When HfPdTiZn (P4/mmm, #123) ((2,2) superlattice) is calculated with MACE-MPA-0 (machine-learned potential), the volume per atom is 17 A^3/atom.
We ran DFT-PBE on Ta2PSbS2 (Cm) (remark: doubtful: the average over energy may be far from the value at the Fermi level itself, and can even change the other way) and found that its mean density of states in a window of roughly ±0.4 eV centred on EF is 0.361 states/eV per atom.
We ran revPBE on ordered PdGe0.5Si0.5 (Pmn21, #31) (remark: doubtful: it includes the strain energy of another functional's geometry) and found that its heat of formation is -0.5 eV atom⁻¹.
When MoS2Te2V (P3m1, #156) is calculated with LAK (remark: doubtful: it includes the strain energy of another functional's geometry), the heat of formation is -0.5 eV atom⁻¹.
When a freestanding sheet of S2Zr (bilayer, 0° twist, S over deeper-lying S) is calculated with rev-vdW-DF2, the VBM depth below vacuum is 6.5 eV.
We ran revPBE on BiLu2P (R-3m, #166) and found that its mean density of states in a window of roughly ±0.4 eV centred on EF is 0.323 states/eV per atom.
We ran PBEsol0 on a freestanding sheet of S2W (bilayer, one layer rotated by 180°, S directly above W) and found that its VBM depth below vacuum is 6.0 eV.
We ran revPBE on C2TaV (Imm2, #44) (remark: doubtful: it includes the strain energy of another functional's geometry) and found that its heat of formation is -0.2 eV atom⁻¹.
When KLiNb2O6 (R3, #146) is calculated with DFT-PBE (remark: doubtful: it includes the strain energy of another functional's geometry), the heat of formation is -2.5 eV atom⁻¹.
We ran r²SCAN+rVV10 on TaWMo (Fmm2) and found that its mean density of states in a window of roughly ±0.4 eV centred on EF is 0.471 states/eV per atom.
When Eu2STe (P4/mmm) is calculated with PET-OMat-S (machine-learned potential), the arithmetic mean of the Voigt and Reuss shear moduli is 27.87 GPa, the E_VRH is 68.07 GPa, the C11 is 76.44 GPa, the C12 is 36.25 GPa, the C13 is 9.20 GPa and the C33 is 103.8 GPa.
We ran r²SCAN+rVV10 on a freestanding sheet of BiGe2SbSe5 (bilayer, 180° twist, Se above subsurface Se) (remark: doubtful) and found that its VBM depth below vacuum is 5.2 eV.
We ran HSE06@PBE on a sheet of WSeTe (two layers, turned 180°, Se over Te) and found that its computed band gap is 1.3 eV.
When TiCrN2 (P4/mmm) (3 + 3 superlattice) is calculated with DFT-PBEsol (remark: not the ground state), the volume per atom is 9 A^3/atom.
When BrCd2ClH2O2 (P3m1, #156) ((2,2) superlattice) is calculated with DFT-PBEsol, the mh* (harmonic average over directions) is 0.873 mₑ.
We ran DFT-PBEsol on Nb6AlGa (P-4m2) (2 + 2 superlattice) and found that its mean density of states in a window of roughly ±0.4 eV centred on EF is 1.236 states/eV per atom.